Simulation summary

When HfN (F-43m) is calculated with vdW-DF-cx (remark: doubtful: it includes the strain energy of another functional's geometry), the energy relative to the P63/mmc phase is 353.0 meV per atom.
We ran SevenNet-l3i5 (machine-learned potential) on CaH2 (P42/mnm) and found that its energy relative to the P63/mmc phase is 36.29 meV per atom.
We ran r²SCAN on orthorhombic CaCuBi (Pnma) (remark: doubtful: it relaxed to a cell whose proportions differ from the given one's by over 8%) and found that its energy relative to the P63/mmc phase is 1.98 meV per atom.
When hexagonal ZnTe (zinc telluride) (P6_3/mmc) (initially NiAs-type) is calculated with vdW-DF-C09 (remark: doubtful: it includes the strain energy of another functional's geometry), the energy relative to the P63/mmc phase is -47.65 meV per atom.
We ran DFT-LDA on orthorhombic BaSn (Cmcm) (remark: doubtful: it includes the strain energy of another functional's geometry) and found that its energy relative to the P63/mmc phase is -237.4 meV per atom.
We ran r2SCAN+D3(BJ) on alpha-nitrogen (N) and found that its energy relative to the P63/mmc phase is -10.17 meV per atom.
When monoclinic Co2Sn3 (C2/m) is calculated with BEEF-vdW (remark: doubtful: it includes the strain energy of another functional's geometry), the energy relative to the P63/mmc phase is 77.99 meV per atom.
When orthorhombic MgYAu2 (Amm2) is calculated with WC (remark: doubtful: it includes the strain energy of another functional's geometry), the energy relative to the P63/mmc phase is 91.29 meV per atom.
We ran DFT-LDA on monoclinic Re2GaC (C2/m) (remark: doubtful: it includes the strain energy of another functional's geometry) and found that its energy relative to the P63/mmc phase is -19.90 meV per atom.
When rock-salt mercury selenide is calculated with HSE (remark: doubtful: it includes the strain energy of another functional's geometry), the energy relative to the P63/mmc phase is 99.99 meV per atom.
When tetragonal Cu2In (I4/mmm) is calculated with MS-B86bl (remark: doubtful: it includes the strain energy of another functional's geometry), the energy relative to the P63/mmc phase is -34.91 meV per atom.
We ran optB86b-vdW on hexagonal InSe (indium monoselenide) (P6_3/mmc) (starting prototype: wurtzite) (remark: doubtful: it includes the strain energy of another functional's geometry) and found that its energy relative to the P63/mmc phase is 155.2 meV per atom.
When tetragonal SrCu (I4/mmm) is calculated with LAK (remark: doubtful: it includes the strain energy of another functional's geometry), the energy relative to the P63/mmc phase is 85.61 meV per atom.
When fluorite-type strontium chloride is calculated with RPA@r2SCAN, the energy relative to the P63/mmc phase is -166.6 meV per atom.
When zinc-blende mercury telluride is calculated with GGA-PBEsol, the energy relative to the P63/mmc phase is -149.3 meV per atom.